rhombohedral LiScPb2O6 [R3, rhombohedral]
functional: DFT (PBEsol)
polycrystalline shear modulus in the Voigt-Reuss-Hill approximation: 51.88 GPa
Young's modulus (Voigt–Reuss–Hill average): 133.3 GPa
elastic tensor component C11: 186.5 GPa
elastic tensor component C12: 83.25 GPa
elastic tensor component C13: 62.48 GPa